crystal	system	theory	remark	result
GaN(0001), with three F for every four top Ga atoms	top Ga atom (originally bonded to 3 N and 3 F) carrying 1 hfac (the surface has 1 F fewer), 1.40 nm² supercell	r2SCAN+rVV10	the polar slab has an unscreened field	Bader partial charge on the gallium atom 1.77 e; sum of the Bader charges of the ligands -0.71 e; Δz(Ga), outward positive -0.15 Å; minimum Ga-surface bond length 1.91 Å; no. of Ga-surface bonds left 3
unsupported (101) nanosheet comprising 7 cationic layers of orthorhombic Pbcn-ZrO2	indices based on a 5.0 × 5.6 × 5.2 Å unit cell, bare surfaces	one-shot HSE06 on r2SCAN+rVV10 orbitals and geometries	not checked against measurements; the Pbcn crystal isn't quite a minimum; the k-mesh can miss a band edge	E_vac − E_VBM at the surface with the higher E_vac 7.28 eV; surface ionization potential on the side where the vacuum level lies lower 6.68 eV; E_vac − E_CBM at the surface with the higher vacuum level 2.38 eV; depth of the conduction band minimum below the lower of the two surface vacuum levels 1.78 eV; calculated band gap Eg (counting any surface states) 4.90 eV
the aqueous cleavage of the Si-N bond of Si(NH2)2-NH in the ring Si(NH2)2NH(SiH2NH)2 (a cluster model of silicon nitride) by OH⁻	3 further explicit waters, etchant at 1 mol/L, associative path	ωB97M-V/C-PCM//B3LYP-D4	this method missed its lab check; in ωB97M-V/SMD it lies below a neighboring minimum, so is no barrier from that side	free energy of the H-transfer transition state TS3 relative to the isolated reactants at 25 °C 75.4 kJ mol⁻¹
clean (100) surface of TiN	reaction [C2H3O2]* + WCl5 → Cl* + [C2H3O2]WCl4* at a full inhibitor layer of acetic acid (bound by AcOH → C2H3O2* + ½ H2; 5.6 per nm²), surface cell area 1.78 nm², p = 10 Pa	transition-state theory on r2SCAN+rVV10	not checked against measurements; an unconfirmed saddle; each molecule is taken to wait as the bound ion; in the adsorbed product the ligand only bridges to the surface; with estimated vibrations	log10 of the back-reaction rate constant in s⁻¹ at 400 °C 10.9